Calculated properties

DFT (PBEsol) run on La3PdSn3Ge2 [P31m] finished: mean density of states in a window of roughly ±0.4 eV centred on EF = 0.610 states/eV per atom
r2SCAN meta-GGA run on La4BiAsSe2 [P2/m], neutral lanthanum vacancy (next to 1 As, 2 Bi and 3 Se), supercell size: 32 atoms, reference: pure elements (remark: doubtful) finished: E_f = 2.86 eV